Calculated properties

1. PbCuTe2 in P4/mmm: GGA-PBE (remark: doubtful) mean Fermi velocity 4.927 10⁵ m/s